Computed values

Mo₂O₄Zn in No. 74 | r2SCAN+U | magnetic moment: 0.00 μB/atom
Ba₄In₂Se₅Te₂ in No. 127 | r2SCAN+rVV10 | density: 5.65 g/cm³ | energy above competing phases: -13 meV/atom | cohesive energy: 4.24 eV/atom
ordered Ga₀.₂₅Al₀.₇₅ in No. 221 | revTPSS | formation energy: 0.00 eV/atom
Sc2TiB4S in P-6m2, spin-orbit: if heavy | r2SCAN meta-GGA | phonon-limited resistivity at 300 K along the best direction in r2SCAN, with any correction for spin-orbit coupling: 10.83 μΩ cm | ratio of the highest to the lowest resistivity by direction in r2SCAN, with any correction for spin-orbit coupling: 8.14 | phonon-limited resistivity at 77 K by Ziman's formula in r2SCAN, with any correction for spin-orbit coupling: 0.55 μΩ cm | rise of the phonon-limited resistivity with temperature at 300 K: 0.508 % per K | Drude lifetime of the electrons at 300 K in r2SCAN, with any correction for spin-orbit coupling: 20.6 fs | plasma energy in r2SCAN, with any correction for spin-orbit coupling: 3.94 eV